Simulation summary

- InGa<sub>2</sub>P<sub>2</sub>Sb (Imm2, orthorhombic): DFT-LDA wavenumber of the lowest-lying optical phonon at the Brillouin zone centre (negative if imaginary) 38.74 cm⁻¹
- ordered Fe<sub>3</sub>Al<sub>0.5</sub>Ga<sub>0.5</sub>Si<sub>2</sub> (I4/mmm, tetragonal), +3% uniaxial strain along [001], other dimensions held: r2SCAN meta-GGA mean nearest-neighbour (NN) spacing 2.382 angstrom, minimum distance from Ga to its nearest neighbors 2.508 angstrom, maximum first-shell Ga–neighbour separation r<sub>max</sub> 2.894 angstrom
- bridgmanite (MgSiO3) (Pnma): HSE06 hybrid DFT formation energy per atom -2.73 eV per atom [observed: formation enthalpy -1457 kJ/mol (Mg-perovskite, 298 K)]
- Pt<sub>4</sub>Pd<sub>3</sub>Al (I4/mmm, tetragonal): AM05 calculated VBM–CBM gap 0.00 eV
- Sc<sub>3</sub>Au<sub>2</sub>Cu (P4/mmm, tetragonal): SevenNet-0 (machine-learned potential) formation energy per atom -0.65 eV per atom
- ordered W<sub>1.5</sub>Mo<sub>1.5</sub>Sn<sub>0.5</sub>Ge<sub>0.5</sub> (R3, rhombohedral), on the lattice of Nb3Mo3SnGe: LDA+SOC N(E) within ~0.2 eV of E<sub>F</sub> 0.539 states/eV per atom
- BaHfN2 (P4/nmm): PET-OMat-S (machine-learned potential) volume 18.2 Å3/atom
- CaPdAu<sub>6</sub> (I4/mmm, tetragonal): DFT (PBEsol) C<sub>33</sub> 179.1 GPa, C<sub>44</sub> 47.01 GPa, isotropic Poisson ratio (VRH) 0.382, polycrystalline longitudinal elastic wave velocity v<sub>l</sub> 3.449 km/s, isotropic aggregate V<sub>S</sub> 1.506 km/s, Debye temperature Θ<sub>D</sub> from the average sound velocity 195.4 K